Calculations on Cu₄NbPt (F-43m) ((110)-plane biaxial strain: +1.6%) with DFT-r2SCAN yield a softest optical mode frequency at q = 0 (negative if unstable) of 91.55 1/cm.